DFT results

| crystal | symmetry | functional | remark | calculated band gap [eV] |
|---|---|---|---|---|
| O3-NaVS2 | R-3m | r²SCAN | - | 0.00 |
| trigonal CeLi2N2 | P-3m1 | r²SCAN | - | 1.44 |
| NiUO4 | Imma | r2SCAN+U | - | 2.03 |
| NdTe | Fm-3m | r2SCAN+rVV10 | 4f levels left out | 0.00 |